Within ωB97M-V//ωB97X-D3(BJ), WF6·OC4H8 → WF5·OC4H8 + F, isolated molecules (thf: tetrahydrofuran) (remark: not checked against measurements) is found to have a bond strength (BDE, 0 K) of 3.68 eV.
the gas-phase dissociation Y(NMe2)2(OH) → Y(NMe2)2 + OH was studied in PBE0-D3(BJ)//ωB97X-D3(BJ) (remark: not checked against measurements), where its bond strength (BDE, 0 K) equals 5.17 eV.
F atom loss from gaseous SiF3(OAc) to form SiF2(OAc) was studied in CCSD(T)//ωB97X-D3(BJ) (remark: not checked against measurements), where its bond strength (BDE, 0 K) equals 7.06 eV.
Within PBE0-D3(BJ)//ωB97X-D3(BJ), the gas-phase dissociation MnCp(CO)2(NCMe) → Mn(CO)2(NCMe) + Cp (NCMe: acetonitrile) (remark: not checked against measurements; the double hybrid and the other functionals disagree) is found to have a bond strength (BDE, 0 K) of 3.59 eV.
Within PBE0-D3(BJ)//ωB97X-D3(BJ), the gas-phase dissociation MoCl4(thf)2 → MoCl4(thf) + THF (thf: tetrahydrofuran) (remark: not checked against measurements) is found to have a bond strength (BDE, 0 K) of 0.71 eV.
Within B2GP-PLYP-D3(BJ)//ωB97X-D3(BJ), the gas-phase dissociation Co(CO)2(NO)(SMe2) → Co(CO)2(NO) + Me2S (remark: not checked against measurements) is found to have a bond strength (BDE, 0 K) of 1.32 eV.
the mono-pyridine adduct Mo(CO)5(py) dissociating in the gas phase to Mo(CO)5 and free pyridine (py: pyridine) was studied in ωB97M-V//ωB97X-D3(BJ) (remark: not checked against measurements), where its bond strength (BDE, 0 K) equals 1.34 eV.
the gas-phase dissociation BPhCl2 → BCl2 + Ph was studied in PBE0-D3(BJ)//ωB97X-D3(BJ) (remark: not checked against measurements), where its bond strength (BDE, 0 K) equals 4.97 eV.
Within B2GP-PLYP-D3(BJ)//ωB97X-D3(BJ), the gas-phase dissociation W(vtms)(CO)4 → W(vtms)(CO)3 + CO (vtms: vinyltrimethylsilane) (remark: not checked against measurements) is found to have a bond strength (BDE, 0 K) of 1.57 eV.
Within r2SCAN-D4//ωB97X-D3(BJ), the gas-phase dissociation CrO2Et2 → CrO2Et + C2H5 (remark: not checked against measurements; the double hybrid and the other functionals disagree) is found to have a bond strength (BDE, 0 K) of 1.96 eV.
the gas-phase dissociation TeMe(NHtBu) → Te(NHtBu) + CH3 was studied in PBE0-D3(BJ)//ωB97X-D3(BJ) (remark: not checked against measurements), where its bond strength (BDE, 0 K) equals 2.11 eV.
the gas-phase dissociation Y(NH2)(NEtMe)2 → Y(NEtMe)2 + NH2 was studied in PBE0-D3(BJ)//ωB97X-D3(BJ) (remark: not checked against measurements), where its bond strength (BDE, 0 K) equals 4.01 eV.